Simulation summary

1. hydroxylated m-HfO₂(1̄11) with terminal and bridging OH coverages of 2.3 and 2.3 nm⁻², surface Hf atom (bonded to 6 O, and to Se of the adsorbate; 1.8 Å below the adsorbate-free surface's top heavy atom) beside intact adsorbed H2Se, coverage 0.76 per nm²: PBEsol ΔSCF on r²SCAN+rVV10 geometries (remark: its lab check passed, but had no case like this; at best metastable, as a reacted form is lower; less sure for a transition metal in a compound) EB(Hf 4f7/2) − EB(substrate Hf 4f7/2) 0.12 eV